DFT (r2SCAN) predicts that intermetallic YNbFe₁₀ (space group Pmmm) has a net magnetization of 1.91 μ_B/atom.

DFT (r2SCAN) predicts that Ag2 S6 Se1 V3 (space group Amm2) has a net magnetization of 0.00 μ_B/atom.

DFT (r2SCAN) predicts that tantalum iron boride (TaFe₂B₂) (space group I4/mmm) has a net magnetization of 0.86 μ_B/atom.

DFT (r2SCAN) gives MnPd4Al (space group Cmmm) a net magnetization of 0.00 μ_B/atom.